First-principles data

With AFQMC on cohesion (against r2SCAN), we obtain for BaPoO₃ [Imma, no. 74] a cohesive energy correction ΔE_coh from AFQMC of -0.03 eV atom⁻¹.
With AFQMC on cohesion (against r2SCAN), we obtain for LiCuP2N4 [I-4] a cohesive energy correction ΔE_coh from AFQMC of 0.03 eV atom⁻¹.
With AFQMC on cohesion (against r2SCAN), we obtain for MgBaO₂ [P3₁21, no. 152] a cohesive energy correction ΔE_coh from AFQMC of -0.09 eV atom⁻¹.
Calculations on Pb2ZrTiO6 [I4mm] with AFQMC on cohesion (against r2SCAN) yield a cohesive energy correction ΔE_coh from AFQMC of 0.09 eV atom⁻¹.
With AFQMC on cohesion (against r2SCAN), we obtain for B₅O₃N₃ [Cc, no. 9] a cohesive energy correction ΔE_coh from AFQMC of -0.09 eV atom⁻¹.
With AFQMC on cohesion (against r2SCAN), we obtain for Cs₈TeSe₃ [I4/mmm, no. 139] a cohesive energy correction ΔE_coh from AFQMC of 0.05 eV atom⁻¹.
With AFQMC on cohesion (against r2SCAN), we obtain for InScO₃ [R-3, no. 148] a cohesive energy correction ΔE_coh from AFQMC of -0.01 eV atom⁻¹.
Calculations on Si3PCl [Pmn21] with AFQMC on cohesion (against r2SCAN+rVV10) yield a cohesive energy correction ΔE_coh from AFQMC of -0.03 eV atom⁻¹.
Calculations on Be₄MgCN₂ [R-3m, no. 166] with AFQMC on cohesion (against r2SCAN) yield a cohesive energy correction ΔE_coh from AFQMC of -0.14 eV atom⁻¹.
Calculations on Zr₂SrBaO₆ [I-42m, no. 121] with AFQMC on cohesion (against r2SCAN) yield a cohesive energy correction ΔE_coh from AFQMC of 0.07 eV atom⁻¹.
With AFQMC on cohesion (against r2SCAN+rVV10), we obtain for ZrLiON [Cmcm, no. 63] a cohesive energy correction ΔE_coh from AFQMC of 0.01 eV atom⁻¹.
With AFQMC on cohesion (against r2SCAN), we obtain for ilmenite silver metaantimonate [R-3, no. 148] a cohesive energy correction ΔE_coh from AFQMC of -0.02 eV atom⁻¹.